Relaxed structures from a DFT study of AlH3(N(CH3)3) adsorbed on Mo(110) precovered with 2.3 (Cp) per nm²

They can include metastable forms and reference structures, such as a clean host or a free molecule. Learned potentials proposed many of the starting structures, and made any amorphous part.

A slab (AlC23H32Mo100N), relaxed in rev-vdW-DF2 with the first 50 atoms held:
157
Lattice="13.6343 0 0 -4.5448 12.8545 0 0 0 25" pbc="T T F"
Mo 0 0 6
Mo 2.727 0 6
Mo 5.454 0 6
Mo 8.181 0 6
Mo 10.907 0 6
Mo -0.909 2.571 6
Mo 1.818 2.571 6
Mo 4.545 2.571 6
Mo 7.272 2.571 6
Mo 9.998 2.571 6
Mo -1.818 5.142 6
Mo 0.909 5.142 6
Mo 3.636 5.142 6
Mo 6.363 5.142 6
Mo 9.089 5.142 6
Mo -2.727 7.713 6
Mo 0 7.713 6
Mo 2.727 7.713 6
Mo 5.454 7.713 6
Mo 8.181 7.713 6
Mo -3.636 10.284 6
Mo -0.909 10.284 6
Mo 1.818 10.284 6
Mo 4.545 10.284 6
Mo 7.272 10.284 6
Mo 0.909 1.286 8.226
Mo 3.636 1.286 8.226
Mo 6.363 1.286 8.226
Mo 9.089 1.286 8.226
Mo 11.816 1.286 8.226
Mo 0 3.856 8.226
Mo 2.727 3.856 8.226
Mo 5.454 3.856 8.226
Mo 8.181 3.856 8.226
Mo 10.907 3.856 8.226
Mo -0.909 6.427 8.226
Mo 1.818 6.427 8.226
Mo 4.545 6.427 8.226
Mo 7.272 6.427 8.226
Mo 9.999 6.427 8.226
Mo -1.818 8.998 8.226
Mo 0.909 8.998 8.226
Mo 3.636 8.998 8.226
Mo 6.363 8.998 8.226
Mo 9.089 8.998 8.226
Mo -2.727 11.569 8.226
Mo 0 11.569 8.226
Mo 2.727 11.569 8.226
Mo 5.454 11.569 8.226
Mo 8.181 11.569 8.226
Mo 0.004 0.011 10.414
Mo 12.732 2.548 10.445
Mo 1.814 2.582 10.431
Mo 7.27 2.591 10.442
Mo 9.999 2.577 10.444
Mo 0.894 5.13 10.443
Mo 9.093 5.158 10.404
Mo -2.718 7.732 10.433
Mo 0 7.71 10.443
Mo -0.883 10.283 10.424
Mo 4.563 10.274 10.445
Mo 0.905 12.853 10.417
Mo 2.711 0 10.465
Mo 8.168 0.006 10.487
Mo 10.911 0.008 10.476
Mo 4.542 2.576 10.486
Mo 3.636 5.132 10.468
Mo 11.809 5.138 10.473
Mo 6.343 5.168 10.465
Mo 2.721 7.69 10.451
Mo 5.426 7.723 10.453
Mo 8.179 7.707 10.479
Mo -3.633 10.296 10.465
Mo 1.839 10.274 10.465
Mo 7.27 10.282 10.458
Mo 10.922 3.797 12.544
Mo 7.213 6.436 12.547
Mo 3.652 1.219 12.563
Mo 11.776 1.317 12.576
Mo 8.147 3.846 12.57
Mo 1.817 6.454 12.587
Mo -1.826 8.968 12.619
Mo -2.701 11.554 12.562
Mo -0.003 11.553 12.554
Mo 2.694 11.586 12.557
Mo 8.248 11.612 12.622
Mo 0.914 1.288 12.667
Mo 6.33 1.265 12.724
Mo 9.078 1.359 12.71
Mo -0.026 3.84 12.661
Mo 2.693 3.818 12.69
Mo 5.479 3.873 12.7
Mo -0.959 6.442 12.65
Mo 4.509 6.435 12.707
Mo 9.969 6.376 12.676
Mo 0.925 8.979 12.653
Mo 3.639 9.023 12.679
Mo 6.397 9.001 12.656
Mo 9.133 8.978 12.685
Mo 5.375 11.623 12.655
H 5.317 11.626 14.535
H 8.397 11.63 14.471
C 2.504 1.899 14.614
C 8.343 2.808 14.642
C 7.104 3.663 14.632
C 1.651 7.516 14.648
C -1.759 7.872 14.647
C -3.022 8.694 14.631
H 6.553 8.998 14.574
Al 6.869 10.725 14.605
C -2.188 6.451 14.721
C 2.906 6.696 14.657
C 9.486 7.722 14.71
C 2.082 8.929 14.74
C 1.154 1.386 14.846
C 7.878 1.407 14.768
C 0.283 2.545 14.794
C 5.952 2.734 14.759
C 2.526 3.362 14.817
C 1.109 3.762 14.771
C 4.03 7.646 14.764
H 3.375 1.269 14.887
C 10.011 6.385 14.9
C 3.511 8.981 14.921
C 6.445 1.387 14.957
H -1.551 5.661 15.133
H 5.014 7.362 15.146
H 8.496 7.979 15.094
H 1.439 9.731 15.12
H 8.508 0.601 15.159
H -0.739 2.534 15.18
H 5.005 3.046 15.203
H 9.208 3.142 15.224
H 7.107 4.591 15.216
H 0.774 4.69 15.241
H -3.04 9.6 15.245
H 0.915 0.441 15.333
H 2.924 5.782 15.252
H 0.807 7.17 15.252
H -0.944 8.216 15.291
H 4.051 9.834 15.316
H 9.481 5.578 15.404
H 5.897 0.592 15.461
H 3.219 3.836 15.519
H 12.443 0.03 16.399
H 10.663 0.035 16.526
H 9.126 10.807 16.584
N 7.016 10.972 16.641
H 8.264 9.28 16.934
C 7.04 12.435 16.914
H 4.94 10.848 17.031
H 5.812 9.289 17.107
C 8.281 10.361 17.125
C 5.868 10.358 17.352
H 7.119 12.611 17.999
H 8.396 10.54 18.207
H 5.988 10.483 18.441

A slab (AlC23H32Mo100N), relaxed in rev-vdW-DF2 with the first 50 atoms held:
157
Lattice="13.6343 0 0 -4.5448 12.8545 0 0 0 25" pbc="T T F"
Mo 0 0 6
Mo 2.727 0 6
Mo 5.454 0 6
Mo 8.181 0 6
Mo 10.907 0 6
Mo -0.909 2.571 6
Mo 1.818 2.571 6
Mo 4.545 2.571 6
Mo 7.272 2.571 6
Mo 9.998 2.571 6
Mo -1.818 5.142 6
Mo 0.909 5.142 6
Mo 3.636 5.142 6
Mo 6.363 5.142 6
Mo 9.089 5.142 6
Mo -2.727 7.713 6
Mo 0 7.713 6
Mo 2.727 7.713 6
Mo 5.454 7.713 6
Mo 8.181 7.713 6
Mo -3.636 10.284 6
Mo -0.909 10.284 6
Mo 1.818 10.284 6
Mo 4.545 10.284 6
Mo 7.272 10.284 6
Mo 0.909 1.286 8.226
Mo 3.636 1.286 8.226
Mo 6.363 1.286 8.226
Mo 9.089 1.286 8.226
Mo 11.816 1.286 8.226
Mo 0 3.856 8.226
Mo 2.727 3.856 8.226
Mo 5.454 3.856 8.226
Mo 8.181 3.856 8.226
Mo 10.907 3.856 8.226
Mo -0.909 6.427 8.226
Mo 1.818 6.427 8.226
Mo 4.545 6.427 8.226
Mo 7.272 6.427 8.226
Mo 9.999 6.427 8.226
Mo -1.818 8.998 8.226
Mo 0.909 8.998 8.226
Mo 3.636 8.998 8.226
Mo 6.363 8.998 8.226
Mo 9.089 8.998 8.226
Mo -2.727 11.569 8.226
Mo 0 11.569 8.226
Mo 2.727 11.569 8.226
Mo 5.454 11.569 8.226
Mo 8.181 11.569 8.226
Mo 0.005 0.005 10.418
Mo 5.427 -0.001 10.427
Mo 4.542 2.575 10.448
Mo 7.26 2.553 10.434
Mo 9.084 5.132 10.403
Mo 2.737 7.705 10.432
Mo 5.439 7.722 10.438
Mo 10.904 7.693 10.439
Mo -0.902 10.284 10.416
Mo 4.57 10.27 10.445
Mo 2.709 0.006 10.466
Mo 10.911 0.014 10.47
Mo -0.891 2.551 10.457
Mo 1.825 2.594 10.451
Mo 9.984 2.582 10.464
Mo -1.802 5.117 10.461
Mo 0.903 5.148 10.466
Mo 3.642 5.15 10.451
Mo 6.368 5.147 10.48
Mo 0.001 7.709 10.482
Mo 8.166 7.71 10.453
Mo -3.627 10.278 10.482
Mo 1.84 10.28 10.465
Mo 7.271 10.288 10.464
Mo 3.629 12.839 10.464
Mo 10.964 3.827 12.541
Mo 7.267 6.46 12.541
Mo -2.684 11.55 12.542
Mo 6.369 1.314 12.618
Mo 11.781 1.302 12.566
Mo 2.707 3.808 12.605
Mo 10.023 6.444 12.571
Mo 0.89 9.056 12.562
Mo 0.014 11.586 12.556
Mo 2.708 11.574 12.57
Mo 8.219 11.595 12.618
Mo 0.886 1.243 12.676
Mo 3.608 1.304 12.66
Mo 9.042 1.32 12.703
Mo 0.032 3.848 12.714
Mo 5.498 3.838 12.657
Mo 8.214 3.902 12.685
Mo -0.948 6.393 12.696
Mo 4.556 6.429 12.663
Mo 1.833 6.461 12.673
Mo 9.13 8.949 12.676
Mo -1.775 9.012 12.715
Mo 3.638 8.974 12.679
Mo 6.403 8.991 12.652
Mo 5.355 11.633 12.677
H 6.718 8.947 14.547
H 8.374 11.484 14.497
H 5.257 11.672 14.534
C 7.531 1.572 14.647
C 2.819 2.688 14.639
C 1.557 3.517 14.642
C 11.017 6.64 14.638
C 9.813 7.543 14.625
C 1.968 8.289 14.618
Al 6.793 10.707 14.613
C 2.377 1.274 14.728
C 6.286 2.418 14.65
C 8.675 2.513 14.743
C 0.43 2.562 14.748
C 6.744 3.83 14.728
C 10.336 8.929 14.732
C 3.323 6.406 14.788
C 1.924 6.831 14.82
C -1.431 7.525 14.755
C 4.173 7.594 14.814
C 3.328 8.779 14.845
C 0.948 1.228 14.918
C 8.18 3.865 14.915
C -1.868 8.892 14.942
H 1.106 8.932 14.889
H 3.016 0.471 15.111
H -0.548 2.846 15.149
H 6.12 4.633 15.135
H 9.749 9.765 15.116
H 7.536 0.652 15.241
H 9.645 2.223 15.159
H 3.645 5.456 15.218
H 10.978 5.721 15.233
H -0.5 7.181 15.208
H 8.93 7.249 15.205
H 5.193 7.578 15.192
H 0.403 0.381 15.326
H 5.457 2.091 15.286
H 3.64 3.024 15.283
H 1.546 4.409 15.272
H 8.722 4.664 15.419
H 3.561 9.71 15.357
H 1.188 6.335 15.456
H -1.297 9.667 15.451
H 5.971 12.847 16.526
H 7.757 12.787 16.579
N 6.792 10.9 16.661
H 4.684 10.842 16.806
H 8.887 10.688 16.881
H 7.963 9.158 16.963
H 5.487 9.252 16.956
C 6.836 12.35 16.986
C 5.55 10.314 17.224
C 7.969 10.217 17.254
H 6.812 12.489 18.08
H 5.55 10.421 18.322
H 7.937 10.298 18.353

A slab (AlC23H32Mo100N), relaxed in rev-vdW-DF2 with the first 50 atoms held:
157
Lattice="13.6343 0 0 -4.5448 12.8545 0 0 0 25" pbc="T T F"
Mo 0 0 6
Mo 2.727 0 6
Mo 5.454 0 6
Mo 8.181 0 6
Mo 10.907 0 6
Mo -0.909 2.571 6
Mo 1.818 2.571 6
Mo 4.545 2.571 6
Mo 7.272 2.571 6
Mo 9.998 2.571 6
Mo -1.818 5.142 6
Mo 0.909 5.142 6
Mo 3.636 5.142 6
Mo 6.363 5.142 6
Mo 9.089 5.142 6
Mo -2.727 7.713 6
Mo 0 7.713 6
Mo 2.727 7.713 6
Mo 5.454 7.713 6
Mo 8.181 7.713 6
Mo -3.636 10.284 6
Mo -0.909 10.284 6
Mo 1.818 10.284 6
Mo 4.545 10.284 6
Mo 7.272 10.284 6
Mo 0.909 1.286 8.226
Mo 3.636 1.286 8.226
Mo 6.363 1.286 8.226
Mo 9.089 1.286 8.226
Mo 11.816 1.286 8.226
Mo 0 3.856 8.226
Mo 2.727 3.856 8.226
Mo 5.454 3.856 8.226
Mo 8.181 3.856 8.226
Mo 10.907 3.856 8.226
Mo -0.909 6.427 8.226
Mo 1.818 6.427 8.226
Mo 4.545 6.427 8.226
Mo 7.272 6.427 8.226
Mo 9.999 6.427 8.226
Mo -1.818 8.998 8.226
Mo 0.909 8.998 8.226
Mo 3.636 8.998 8.226
Mo 6.363 8.998 8.226
Mo 9.089 8.998 8.226
Mo -2.727 11.569 8.226
Mo 0 11.569 8.226
Mo 2.727 11.569 8.226
Mo 5.454 11.569 8.226
Mo 8.181 11.569 8.226
Mo 0.005 0.006 10.418
Mo 5.427 -0.001 10.427
Mo 4.542 2.575 10.448
Mo 7.26 2.554 10.434
Mo 9.084 5.132 10.403
Mo 2.737 7.705 10.432
Mo 5.439 7.722 10.438
Mo 10.904 7.693 10.439
Mo -0.902 10.285 10.416
Mo 4.57 10.27 10.445
Mo 2.709 0.006 10.466
Mo 10.911 0.014 10.469
Mo -0.891 2.551 10.457
Mo 1.825 2.595 10.451
Mo 9.984 2.582 10.464
Mo -1.802 5.117 10.461
Mo 0.903 5.148 10.466
Mo 6.368 5.148 10.479
Mo 3.642 5.15 10.452
Mo 0.001 7.71 10.482
Mo 8.166 7.71 10.453
Mo -3.627 10.278 10.482
Mo 1.84 10.28 10.465
Mo 7.271 10.288 10.464
Mo 3.629 12.839 10.464
Mo 10.964 3.826 12.541
Mo 7.267 6.461 12.541
Mo -2.684 11.55 12.543
Mo 6.369 1.315 12.619
Mo 11.781 1.303 12.566
Mo 2.706 3.809 12.605
Mo 10.023 6.444 12.571
Mo 0.89 9.056 12.562
Mo 0.015 11.587 12.556
Mo 2.708 11.574 12.57
Mo 8.219 11.596 12.616
Mo 0.886 1.243 12.675
Mo 3.608 1.305 12.66
Mo 9.042 1.321 12.703
Mo 0.032 3.848 12.715
Mo 5.497 3.838 12.657
Mo 8.215 3.903 12.684
Mo -0.948 6.393 12.696
Mo 4.556 6.429 12.663
Mo 1.834 6.463 12.674
Mo 9.13 8.949 12.676
Mo -1.775 9.013 12.716
Mo 3.639 8.974 12.679
Mo 6.404 8.992 12.651
Mo 5.353 11.633 12.676
H 8.376 11.489 14.493
H 5.252 11.663 14.532
C 7.53 1.575 14.646
C 6.285 2.423 14.649
C 2.817 2.693 14.64
C 1.554 3.518 14.643
C 11.02 6.638 14.636
C 9.814 7.539 14.625
C 1.969 8.29 14.619
H 6.72 8.951 14.55
Al 6.795 10.71 14.611
C 2.38 1.278 14.729
C 8.675 2.516 14.742
C 0.429 2.559 14.748
C 6.744 3.834 14.728
C 10.333 8.927 14.733
C 3.326 6.407 14.789
C 1.927 6.832 14.821
C -1.43 7.526 14.755
C 4.175 7.596 14.814
C 3.33 8.781 14.846
C 0.952 1.226 14.918
C 8.18 3.868 14.914
C -1.87 8.892 14.943
H 1.108 8.933 14.889
H 3.022 0.477 15.112
H -0.55 2.839 15.149
H 6.12 4.637 15.136
H 9.745 9.76 15.12
H 7.535 0.656 15.242
H 9.645 2.225 15.157
H 3.647 5.458 15.22
H 10.982 5.719 15.232
H -0.499 7.184 15.209
H 8.931 7.244 15.205
H 5.195 7.581 15.193
H 0.409 0.377 15.326
H 5.456 2.096 15.285
H 3.638 3.031 15.282
H 1.539 4.409 15.273
H 8.723 4.667 15.418
H 3.562 9.711 15.358
H 1.19 6.336 15.456
H -1.301 9.668 15.453
H 5.911 12.842 16.504
H 7.697 12.842 16.535
N 6.797 10.925 16.656
H 4.693 10.804 16.809
H 8.899 10.782 16.865
H 5.545 9.24 16.971
H 8.023 9.226 16.981
C 6.797 12.381 16.961
C 5.576 10.307 17.23
C 7.998 10.29 17.253
H 6.78 12.536 18.053
H 5.575 10.424 18.326
H 7.971 10.39 18.351

A slab (AlC23H32Mo100N), relaxed in rev-vdW-DF2 with the first 50 atoms held:
157
Lattice="13.6343 0 0 -4.5448 12.8545 0 0 0 27.5" pbc="T T F"
Mo 0 0 6
Mo 2.727 0 6
Mo 5.454 0 6
Mo 8.181 0 6
Mo 10.907 0 6
Mo -0.909 2.571 6
Mo 1.818 2.571 6
Mo 4.545 2.571 6
Mo 7.272 2.571 6
Mo 9.998 2.571 6
Mo -1.818 5.142 6
Mo 0.909 5.142 6
Mo 3.636 5.142 6
Mo 6.363 5.142 6
Mo 9.089 5.142 6
Mo -2.727 7.713 6
Mo 0 7.713 6
Mo 2.727 7.713 6
Mo 5.454 7.713 6
Mo 8.181 7.713 6
Mo -3.636 10.284 6
Mo -0.909 10.284 6
Mo 1.818 10.284 6
Mo 4.545 10.284 6
Mo 7.272 10.284 6
Mo 0.909 1.286 8.226
Mo 3.636 1.286 8.226
Mo 6.363 1.286 8.226
Mo 9.089 1.286 8.226
Mo 11.816 1.286 8.226
Mo 0 3.856 8.226
Mo 2.727 3.856 8.226
Mo 5.454 3.856 8.226
Mo 8.181 3.856 8.226
Mo 10.907 3.856 8.226
Mo -0.909 6.427 8.226
Mo 1.818 6.427 8.226
Mo 4.545 6.427 8.226
Mo 7.272 6.427 8.226
Mo 9.999 6.427 8.226
Mo -1.818 8.998 8.226
Mo 0.909 8.998 8.226
Mo 3.636 8.998 8.226
Mo 6.363 8.998 8.226
Mo 9.089 8.998 8.226
Mo -2.727 11.569 8.226
Mo 0 11.569 8.226
Mo 2.727 11.569 8.226
Mo 5.454 11.569 8.226
Mo 8.181 11.569 8.226
Mo 2.745 0.013 10.446
Mo 10.911 0.006 10.426
Mo 4.532 2.599 10.439
Mo 7.263 2.563 10.444
Mo 0.895 5.123 10.441
Mo 9.096 5.163 10.446
Mo -2.697 7.711 10.438
Mo 2.72 7.704 10.411
Mo 4.532 10.266 10.449
Mo 9.993 10.272 10.444
Mo 5.471 0.006 10.465
Mo 1.81 2.572 10.461
Mo 9.979 2.579 10.476
Mo 12.714 2.555 10.452
Mo -1.815 5.135 10.458
Mo 6.385 5.128 10.455
Mo 3.627 5.16 10.459
Mo 0.02 7.711 10.458
Mo 5.471 7.696 10.463
Mo 8.18 7.731 10.465
Mo -0.929 10.299 10.455
Mo 1.796 10.294 10.463
Mo 7.251 10.297 10.476
Mo -4.532 12.839 10.475
Mo 3.655 12.84 10.476
Mo 9.089 1.272 12.543
Mo 5.416 3.855 12.544
Mo 4.601 6.408 12.536
Mo -1.807 8.963 12.546
Mo 0.873 9.045 12.536
Mo 9.081 9.009 12.549
Mo 8.167 11.566 12.543
Mo 3.611 1.274 12.619
Mo 6.376 1.281 12.551
Mo 11.815 1.285 12.555
Mo 0.014 3.877 12.635
Mo 9.996 6.401 12.615
Mo 3.656 9.028 12.579
Mo 0.945 1.253 12.677
Mo 8.15 3.83 12.707
Mo 2.686 3.887 12.671
Mo 10.868 3.876 12.673
Mo -0.867 6.4 12.672
Mo 7.313 6.435 12.714
Mo 1.85 6.475 12.667
Mo 6.323 8.982 12.714
Mo -2.743 11.529 12.703
Mo 2.724 11.528 12.714
Mo -0.009 11.611 12.713
Mo 5.475 11.6 12.718
C 3.755 0.104 14.644
C 1.16 4.201 14.642
C -0.071 5.074 14.64
C 4.729 9.237 14.638
C 3.496 10.109 14.637
C 2.528 0.98 14.654
C 2.32 5.126 14.724
C 10.089 5.303 14.656
C 8.851 6.163 14.65
C 0.413 6.474 14.73
C -1.278 11.56 14.75
C 1.366 0.063 14.754
C 9.617 3.9 14.758
C 7.699 5.233 14.754
C 5.887 10.154 14.766
C 3.979 11.506 14.763
C 8.184 3.884 14.943
C 1.845 6.477 14.909
C -2.711 11.565 14.941
C 5.412 11.505 14.957
H 3.292 4.821 15.126
H -0.2 7.278 15.15
H 0.398 0.375 15.159
H 10.238 3.09 15.156
H 6.731 5.537 15.165
H 4.711 8.32 15.238
H 2.639 9.789 15.239
H 6.847 9.838 15.188
H -0.668 10.751 15.163
H 3.362 12.307 15.184
H 4.61 0.418 15.251
H 2.553 1.872 15.286
H 1.139 3.322 15.295
H -0.899 4.768 15.285
H 10.929 5.643 15.27
H 8.863 7.078 15.251
H 7.623 3.083 15.419
H 2.409 7.273 15.392
H -3.276 10.772 15.426
H 5.972 12.295 15.453
H 11.655 4.041 17.277
H 9.635 5.351 17.272
H -1.655 6.716 17.606
H 10.831 2.725 18.181
H 8.756 4.087 18.188
C 11.413 3.658 18.276
C 9.385 4.989 18.276
H 12.347 3.456 18.815
H 8.835 5.771 18.814
N 10.634 4.681 19.013
Al -1.866 6.394 19.177
H -0.589 5.821 19.97
H 10.754 7.345 19.984
H 9.694 3.268 20.307
C 10.306 4.184 20.369
H 11.235 3.969 20.911
H 9.749 4.96 20.908

A slab (AlC23H32Mo100N), relaxed in rev-vdW-DF2 with the first 50 atoms held:
157
Lattice="13.6343 0 0 -4.5448 12.8545 0 0 0 27.5" pbc="T T F"
Mo 0 0 6
Mo 2.727 0 6
Mo 5.454 0 6
Mo 8.181 0 6
Mo 10.907 0 6
Mo -0.909 2.571 6
Mo 1.818 2.571 6
Mo 4.545 2.571 6
Mo 7.272 2.571 6
Mo 9.998 2.571 6
Mo -1.818 5.142 6
Mo 0.909 5.142 6
Mo 3.636 5.142 6
Mo 6.363 5.142 6
Mo 9.089 5.142 6
Mo -2.727 7.713 6
Mo 0 7.713 6
Mo 2.727 7.713 6
Mo 5.454 7.713 6
Mo 8.181 7.713 6
Mo -3.636 10.284 6
Mo -0.909 10.284 6
Mo 1.818 10.284 6
Mo 4.545 10.284 6
Mo 7.272 10.284 6
Mo 0.909 1.286 8.226
Mo 3.636 1.286 8.226
Mo 6.363 1.286 8.226
Mo 9.089 1.286 8.226
Mo 11.816 1.286 8.226
Mo 0 3.856 8.226
Mo 2.727 3.856 8.226
Mo 5.454 3.856 8.226
Mo 8.181 3.856 8.226
Mo 10.907 3.856 8.226
Mo -0.909 6.427 8.226
Mo 1.818 6.427 8.226
Mo 4.545 6.427 8.226
Mo 7.272 6.427 8.226
Mo 9.999 6.427 8.226
Mo -1.818 8.998 8.226
Mo 0.909 8.998 8.226
Mo 3.636 8.998 8.226
Mo 6.363 8.998 8.226
Mo 9.089 8.998 8.226
Mo -2.727 11.569 8.226
Mo 0 11.569 8.226
Mo 2.727 11.569 8.226
Mo 5.454 11.569 8.226
Mo 8.181 11.569 8.226
Mo 2.746 0.012 10.446
Mo 10.914 0.008 10.429
Mo 4.533 2.599 10.437
Mo 7.263 2.559 10.444
Mo 0.895 5.123 10.437
Mo 9.096 5.164 10.443
Mo -2.695 7.711 10.439
Mo 2.72 7.704 10.41
Mo 4.532 10.266 10.447
Mo 9.991 10.272 10.445
Mo 5.47 0.006 10.466
Mo 1.811 2.571 10.459
Mo 9.98 2.579 10.476
Mo 12.714 2.555 10.453
Mo -1.815 5.136 10.459
Mo 6.384 5.127 10.455
Mo 3.626 5.16 10.461
Mo 0.02 7.71 10.462
Mo 5.471 7.697 10.462
Mo 8.181 7.729 10.466
Mo -0.93 10.3 10.456
Mo 1.797 10.294 10.463
Mo 7.251 10.296 10.478
Mo -4.529 12.84 10.477
Mo 3.655 12.839 10.477
Mo 9.092 1.269 12.545
Mo 5.419 3.857 12.546
Mo 4.604 6.411 12.535
Mo -1.809 8.968 12.547
Mo 0.872 9.048 12.537
Mo 8.169 11.565 12.547
Mo 3.615 1.278 12.616
Mo 6.375 1.281 12.555
Mo 11.817 1.282 12.555
Mo 0.011 3.876 12.628
Mo 9.999 6.401 12.619
Mo 3.655 9.025 12.576
Mo 9.084 9.01 12.554
Mo 0.943 1.253 12.676
Mo 8.148 3.829 12.698
Mo 2.691 3.889 12.666
Mo 10.863 3.877 12.678
Mo -0.866 6.401 12.672
Mo 7.313 6.435 12.712
Mo 1.851 6.474 12.664
Mo 6.325 8.982 12.716
Mo -2.74 11.534 12.707
Mo 2.724 11.526 12.715
Mo -0.007 11.613 12.715
Mo 5.475 11.597 12.719
C 1.143 4.185 14.636
C -0.079 5.065 14.64
C 8.856 6.148 14.644
C 4.711 9.223 14.637
C 3.48 10.095 14.638
C 3.78 0.123 14.654
C 2.561 1.004 14.663
C 2.31 5.102 14.706
C 7.698 5.222 14.733
C 10.086 5.279 14.657
C 0.414 6.464 14.724
C 1.392 0.097 14.76
C 9.608 3.878 14.752
C 5.87 10.14 14.767
C 3.96 11.492 14.768
C -1.261 11.583 14.759
C 8.172 3.867 14.93
C 1.85 6.461 14.899
C -2.695 11.595 14.946
C 5.394 11.493 14.958
H 3.284 4.783 15.086
H 6.727 5.537 15.126
H -0.191 7.28 15.133
H 0.426 0.417 15.165
H 10.223 3.069 15.162
H 4.693 8.302 15.231
H 2.618 9.773 15.231
H 6.827 9.822 15.193
H -0.654 10.771 15.169
H 3.344 12.29 15.195
H 4.639 0.437 15.255
H 2.595 1.897 15.293
H 1.123 3.303 15.284
H -0.909 4.757 15.283
H 10.92 5.599 15.289
H 8.866 7.058 15.253
H 7.609 3.067 15.411
H 2.419 7.249 15.39
H -3.264 10.806 15.433
H 5.951 12.281 15.461
H 5.226 4.363 16.477
H 4.984 6.006 17.171
C 4.844 4.922 17.343
H 6.041 1.963 17.37
H 3.775 4.707 17.463
H 7.426 4.325 17.551
H 7.135 5.918 18.323
C 7.008 4.826 18.433
N 5.57 4.488 18.558
H 3.749 2.344 18.819
Al 5.354 2.445 18.755
H 7.537 4.482 19.33
C 5 5.158 19.75
H 5.099 6.253 19.659
H 3.939 4.891 19.839
H 6.178 2.186 20.109
H 5.532 4.813 20.645
